First-principles data

Calculations on K₂LiNbO₄ (I-4) with MVS (remark: doubtful) yield a hole mass (harmonic mean over directions) of 5.500 m_e. Calculations on Na₂SSe₃SnZr (Pm) with HSE06 yield a hole mass (harmonic mean over directions) of 0.296 m_e and an energy of mixing from Na2SnZrSe4 and Na2SnZrS4 in the P2/m structure of 1.746 meV/atom. With PBEsol+D3(BJ), we obtain for ordered In₀.₂Al₀.₈P (Cm) a hole mass (harmonic mean over directions) of 0.371 m_e. Calculations on LaSe₄Y (C2/m) with r2SCAN (remark: doubtful) yield a hole mass (harmonic mean over directions) of 0.819 m_e. Calculations on LiNaTe (P4/nmm) with PBEsol (remark: doubtful) yield a hole mass (harmonic mean over directions) of 0.457 m_e. With rVV10, we obtain for Bi₃S₄SbTe₂ (Pm) a hole mass (harmonic mean over directions) of 0.727 m_e, a shear modulus (Hill average) of 19.41 GPa, a Young's modulus (Hill average) of 49.25 GPa, a highest zone-centre vibration of the computed cell of 231.1 cm⁻¹ and a Poisson's ratio (Hill average) of 0.269. Calculations on Ge₂S₂SnTe (P3m1) with r2SCAN+SOC (remark: doubtful: the gap is so narrow that the bands may be inverted) yield a hole mass (harmonic mean over directions) of 0.378 m_e. With r2SCAN+D3(BJ)-ATM, we obtain for Li₂NaO₄Ta (C2/m) (remark: doubtful) a hole mass (harmonic mean over directions) of 1.292 m_e. Calculations on Mg2Zn2Se3Te (Cm) with PBEsol (remark: doubtful) yield a hole mass (harmonic mean over directions) of 0.272 m_e. With TASK, we obtain for Ge2TiF8 (C2/m) a hole mass (harmonic mean over directions) of 1.296 m_e. With r2SCAN, we obtain for BNaO₄Ti (I-4) (remark: doubtful) a hole mass (harmonic mean over directions) of 3.617 m_e. With LDA, we obtain for Cs2AgI (P4/mmm) a hole mass (harmonic mean over directions) of 0.393 m_e. With PBEsol, we obtain for wurtzite-stannite Ag₂S₄SiZn a hole mass (harmonic mean over directions) of 1.081 m_e, a shear modulus (Hill average) of 22.33 GPa, a Young's modulus (Hill average) of 60.65 GPa, a Poisson's ratio (Hill average) of 0.358 and a longitudinal speed of sound in a polycrystal of 4.731 km/s. Calculations on AlK₂Te₄Tl (I-42m) with HISS yield a hole mass (harmonic mean over directions) of 0.634 m_e and an energy of mixing from KTlTe2 and KAlTe2 in the I4/mcm structure of 5.157 meV/atom. With rVV10, we obtain for W2S3Te (Pm) a hole mass (harmonic mean over directions) of 0.881 m_e, a shear modulus (Hill average) of 31.95 GPa, a Young's modulus (Hill average) of 79.46 GPa and a Poisson's ratio (Hill average) of 0.243. With PBEsol, we obtain for Al₂As₂GaP (I-4m2) a hole mass (harmonic mean over directions) of 0.226 m_e, a shear modulus (Hill average) of 42.84 GPa, a Young's modulus (Hill average) of 108.3 GPa, an elastic constant C11 of 142.3 GPa and an elastic constant C12 of 30.86 GPa.